| crystal | space group | system | method | remark | result |
|---|---|---|---|---|---|
| ordered In0.5Ga0.25Al0.25N | P-42m | neutral gallium-site vacancy, cell size N_atoms = 32 | LDA | - | net spin moment of the cell 3 μB; largest spin moment on one atom 0.384 μB |
| ordered Li2MgSi0.5Ge0.5 | Cmm2 | phosphorus at the silicon position, 1 of 4 replaced | HSE06 | doubtful | net spin moment of the cell 0.000 μB; largest spin moment on one atom 0.000 μB |
| Zr2MnPt9 | P4/mmm | neutral N interstitial, 24-atom cell | HISS | - | net spin moment of the cell 8.878 μB |
| BaAgF5 | P-1 | neutral F vacancy (site 3 of 5), 28-atom cell | LDA | - | net spin moment of the cell 1 μB |
| tetragonal YOCl | P4/nmm | N substituting for O, 1 in 8 | r2SCAN | - | net spin moment of the cell 0.998 μB |
| Ba2GeP2 | P2_1/c | aluminum at the germanium position, 1 of 8 replaced | PBEsol | - | net spin moment of the cell 1 μB; largest spin moment on one atom 0.074 μB |
| barium metatitanate (BaTiO3) | Amm2 | iridium at the titanium position, 25% Ir doping | r2SCAN | - | net spin moment of the cell 1 μB; largest spin moment on one atom 0.464 μB |
| Li3ScB2O6 | P2_1/c | silicon at the boron position, 1 of 8 replaced | r2SCAN+D3(BJ) | - | net spin moment of the cell 1 μB; largest spin moment on one atom 0.225 μB |
| PdPbF6 | R-3m | Cr substituting for Pd, 1 in 4 | r2SCAN+rVV10 | - | net spin moment of the cell 2 μB; largest spin moment on one atom 1.774 μB |
| pyrochlore-type indium pyrosilicate | - | gold at the silicon position, 1 of 8 replaced | r2SCAN | - | net spin moment of the cell 1 μB; largest spin moment on one atom 0.373 μB |
| plutonium(III) oxysulfide (Pu2O2S) | P-3m1 | neutral oxygen-site vacancy, cell size N_atoms = 30 | r2SCAN | - | net spin moment of the cell 62 μB; largest spin moment on one atom 5.122 μB |
| indium orthovanadate (InVO4) | Pnc2 | neutral vanadium-site vacancy, cell size N_atoms = 24 | PBEsol | - | net spin moment of the cell 5 μB; largest spin moment on one atom 0.756 μB |
| beta-gallium sesquioxide | - | iron at the gallium position (6-fold site), 1 of 16 replaced | PBEsol+U | - | net spin moment of the cell 5 μB; largest spin moment on one atom 4.186 μB |
| InGa6N7 | R3 | neutral gallium-site vacancy (site 2 of 2), cell size N_atoms = 28 | r2SCAN | - | net spin moment of the cell 3.001 μB; largest spin moment on one atom 0.532 μB |
| A15 Nb3Ir | - | chromium at the niobium position, 1 of 24 replaced | mBEEF | doubtful | net spin moment of the cell 1.413 μB |
| ordered GaP0.6As0.4 | Imm2 | neutral phosphorus-site vacancy (site 2 of 2), cell size N_atoms = 50 | PBEsol | doubtful | net spin moment of the cell 0.250 μB; largest spin moment on one atom 0.042 μB |